Simulation summary

| compound | case | method | remark | result |
|---|---|---|---|---|
| Ni at the coincidence heterointerface of Cu(111) on Si-terminated 3C-SiC(111) | lowest-energy site, one solute atom per 0.72 nm², 13:9 surface unit cell match, twist angle 13.9°, SiC strain -1.4% and -1.4% | r2SCAN | an idealized interface, with no sites tried inside the SiC | shortest Ni–Si interatomic distance involving the solute 2.42 angstrom; shortest Ni–C interatomic distance involving the solute 2.42 angstrom; shortest Ni–Cu interatomic distance involving the solute 2.52 angstrom; net atomic charge of the Ni solute (Bader) -0.07 e; μ_Hirshfeld(Ni solute) 0.00 μ_B; atomic volume of the Ni solute (Voronoi) 12.2 Å³ |
| zirconium-alloyed rutile TiO2 containing 1 Zr in place of Ti per 8 formula units | (001) film at +2% biaxial strain, space group C2, the ideal rutile cell's axes a ≤ b, single domain at 0 K and fixed strain | r2SCAN+rVV10 with PBEsol's Born charges and ε∞ | this method missed its lab check; functionals disagree on how polar it is; the cell is polar, so this may be a frozen ferroelectric's response; undoped rutile TiO2 comes out much too soft | relative permittivity normal to the film between −1 and +1 MV/cm 178; induced out-of-plane polarisation at a field of 1 MV/cm 15.69 μC cm⁻²; stored energy density U (E = 1 MV/cm, out of plane) 7.71 J/cm³ |
| formation of [VOF2(H2O)3]⁺ from [VOF(OH)(H2O)3]⁺ and HF in aqueous solution with release of H2O | - | DLPNO-CCSD(T)/CBS//B3LYP-D4 plus ωB97M-V/SMD solvation with no outer waters | not checked against measurements, and ωB97M-V/SMD's mean absolute error on binding constants is 8.1 log units | base-10 logarithm of the equilibrium constant at 25 °C 0.4 |
| clean Ru(0001) surface | reaction CoCp(CO)2 → CoCp(CO)2* (between the inhibitors; CoCp(CO)2 = dicarbonyl(cyclopentadienyl)cobalt) at a full inhibitor layer of (dimethylamino)trimethylsilane (bound by SiMe3(NMe2) → SiC5H14N* + ½ H2; 1.9 per nm²), cell footprint 1.57 nm² | optB88-vdW//r2SCAN+rVV10 | not checked against measurements; its electronic state is in doubt; other bonds change too; the inhibitors move aside, over an unknown barrier | ΔE, separated reactants → adsorbed products -2.36 eV |
| borophosphosilicate glass (BPSG) with 3 B and 2 P atoms per 14 Si atoms (Si28B6P4O75 cell) | one HF molecule, single-cell bottleneck in a ring containing 6 silicon, 1 boron and 7 oxygen atoms, center-to-nearest-atom distance 1.99 Å in the pristine glass, closest approach 1.60 Å between H and O | r2SCAN+rVV10 | not checked against measurements; the glass is a bond-switching model; for the intact gas, which may also react with the glass | percolation barrier for permeation through the glass, measured from the free gas 0.23 eV; diffusion barrier (highest point on the lowest-barrier path through the glass, relative to the lowest-energy site) 0.79 eV; ZPVE contribution to the permeation energy barrier 0.08 eV |
| *CH3N(CH2)NH2 → *CH3N(CH)NH2 + *H over W(110) | - | r2SCAN+rVV10//rev-vdW-DF2 | the same calculation in rev-vdW-DF2 missed its lab check | forward activation barrier from the adsorbed reactant 0.46 eV |
| reaction of [In(H2O)6]³⁺ with H2PO2⁻ in water to give [In(H2PO2)(H2O)5]²⁺ and H2O | ligand, in any protonation state: hypophosphite | r2SCAN-D4/SMD//B3LYP-D4 with no outer waters | the same calculation in ωB97M-V/SMD missed its lab check; the method's mean absolute error on like measurements is 8.8 log units | log10 of the stability constant at 25 °C 11.6 |
| slab model of the tetragonal ZrO2 (112) surface (P42/nmc, free-standing, 7 cation layers) | indices defined for lattice constants 3.6, 3.6, 5.2 Å, nothing adsorbed | r2SCAN+rVV10 | the same calculation in HSE06 missed its lab check; the k-mesh can miss a band edge | bulk-referenced ionization potential (average of the two surfaces) 7.17 eV |
| amorphous SiO2 with 4.1 OH groups/nm² | Cl atom (in Cl2HOSi; bonded to Si; one of 2 alike) of the adsorbed product of the step O-SiCl3* + H2O → O-SiCl2(OH)* + HCl (earlier: SiCl4 binds at O-H and loses Cl as HCl), adsorbed at a surface density of 0.69 × 10¹⁴ per cm² | r2SCAN on r2SCAN+rVV10 geometries | one small patch, and a learned potential made the glass; the surface is metastable, as it has a lower form; the product may have lower forms | atoms-in-molecules (AIM) charge on Cl in the ground state -0.74 e; QTAIM charge of Cl in the presence of the core hole, including the hole's charge 0.06 e; Bader electrons gained by the adsorbate upon core-hole creation (overestimates the charge transfer) 0.09; range of initial-state Cl 2p3/2 core-level shifts among like atoms (max − min) 0.30 eV |
| Si-terminated PtSi(011) surface with one Si atom at 5.1 Å depth replaced by B | axes chosen so that b < a < c | rev-vdW-DF2 | this method missed its lab check on pure metals | ΔE_sub (B from BH3(g) − 3/2 H2(g), Si to Si(s)) 0.31 eV |
| H at an interstitial site in amorphous In-Ga-Zn oxide (In:Ga:Zn = 5:1:6 at. ratio) | 11-site mean, nearest metal neighbours of the hydroxyl O: 2 In, 1 Zn | HSE06 | a learned potential made the glass; not checked against measurements | minimum single-hop proton migration barrier to another O, q = +1 0.63 eV |
| gas-phase dissociation AlCl2(NEtMe)⁻ → AlCl2⁻ + NEtMe | - | ωB97M-V//ωB97X-D3(BJ) | not checked against measurements | dissociation energy at 0 K 2.18 eV |